bare AlN(10-10), band of the Mo-O stretch of O bonded to Al and Mo (mixed with the Al-O stretch of O bonded to Al and Mo; one mode per cell) at the reacting site after the step MoO2Cl2 → MoO2Cl* + Cl*, 0.9 nm² cell by rev-vdW-DF2 (remark: the product may have lower forms) → mean length of the stretching bonds 1.841 Å
Si(100)-(2×1), with one H on each dimer atom, band of the symmetric C-H stretch of CH3 bonded to N (one mode per cell) at the reacting site after the step Si-H* + Hf(NEtMe)4 → Si-NEtMe* + HfH(NEtMe)3, 1.2 nm² cell by PBEsol (remark: the product may have lower forms) → mean length of the stretching bonds 1.110 Å
low-cristobalite SiO2(101) (single-silanol coverage: 4.9 nm⁻²), band of the Mo-O stretch of O bonded to Mo and Si (mixed with the Si-O stretch of O bonded to Mo and Si; one mode per cell) at the reacting site before the step O-MoCl4* + NH3 → O-MoCl3(NH2)* + HCl (earlier: MoCl5 binds at O-H and loses Cl as HCl), 1.6 nm² supercell by r2SCAN+rVV10 → mean length of the stretching bonds 1.791 Å, Cartesian force constant between the bond's two atoms (along the bond) 28.7 eV/Å², share of the named motion in the band 54 %
(-111) facet of monoclinic HfO2 hydroxylated to 2.3 terminal and 2.3 bridging OH sites per nm², band of the O-H stretch of hydrogen-bonded OH bonded to two Hf (the higher in wavenumber of 2 such; one mode per cell) at the reacting site after the step O-H* + HfI4 → O-HfI3* + HI, 1.3 nm² supercell by r2SCAN+rVV10 (remark: the product may have lower forms) → mean length of the stretching bonds 0.976 Å, Cartesian force constant between the bond's two atoms (along the bond) 43.2 eV/Å², hydrogen-bond length from H to O 2.13 Å
hydroxylated α-Al2O3(0001) surface with 15.3 bridging OH groups per nm², band of the C-C stretch of CH bonded to two C and Hf (mixed with the bend of CH bonded to two C and Hf; the 4th highest in wavenumber of 4 such; one mode per cell) at the reacting site after the step O-H* + Hf(MeCp)2Me(OMe) → O-Hf(MeCp)2(OMe)* + CH4, 1.4 nm² supercell by r2SCAN+rVV10 (remark: the product may have lower forms) → mean length of the stretching bonds 1.413 Å, Cartesian force constant between the bond's two atoms (along the bond) 29.5 eV/Å², share of the named motion in the band 39 %
β-Si3N4(0001) with surface densities of 6.0 nm⁻² for OH and 6.0 nm⁻² for NH, band of the antisymmetric Si-N stretch of NH bonded to two Si (one mode per cell), 1.5 nm² supercell by rev-vdW-DF2 → mean length of the stretching bonds 1.728 Å
bare ruthenium (0001) substrate, band of the antisymmetric N-C stretch of CH3 bonded to N (mixed with the skeletal bend at Hf bonded to three N and three Ru; one mode per cell) at the reacting site after the step Hf(NMe2)4 → Hf(NMe2)3* + NMe2*, 1.0 nm² supercell by PBEsol (remark: the product may have lower forms) → mean length of the stretching bonds 1.443 Å